Computed values

vdW-DF2 predicts that SiCl2 adsorbed on bare Ru(0001) (coverage 0.99 per nm², intact) (remark: at best metastable, as a reacted form is lower in r2SCAN+rVV10) has a d_min(Si_ads-Ru_surf) of 2.40 angstrom. rev-vdW-DF2 predicts that SiH₂Cl₂ on CsCl-structured RuSi(110), mixed Ru/Si termination (remark: some starts fell apart, so it may be short-lived) has a d_min(Si–Ru), adsorbate Si to surface Ru of 2.41 angstrom, a d_min(H–Ru), adsorbate H to surface Ru of 1.68 angstrom, a Cl–Si bond length in the adsorbate of 2.08 angstrom and a d_max(Si-H) within the adsorbate of 1.83 angstrom.